First-principles data

Formula	Symmetry	System	Method	Result
Eu5Re3Zn2	I213	-	PBE+U	lattice parameter a 10.10 Å
Cu4In3AlO8	C2/m	biaxially strained by +0.75% in the (001) plane	GGA-PBEsol	lattice parameter a 11.69 Å; b-axis lattice constant 3.205 Å; c-axis length 11.12 Å; calculated density 6.090 g cm⁻³; mean nearest-neighbour (NN) spacing 1.905 Å; min. Cu–1NN distance 1.818 Å
Pd6Ge2Si	P-62m	P-62m order with 50% unlike pairs	GGA-PBE	lattice parameter a 6.676 Å; c-axis length 3.512 Å; calculated density 9.944 g cm⁻³; mean nearest-neighbour (NN) spacing 2.521 Å
Li2ClBr	P3m1	biaxially strained by -1% in the (0001) plane	GGA-PBEsol	lattice parameter a 3.968 Å; c-axis length 6.470 Å; calculated density 2.432 g cm⁻³; mean nearest-neighbour (NN) spacing 2.385 Å; min. Cl–1NN distance 2.341 Å; longest Cl bond length in the first coordination shell 2.389 Å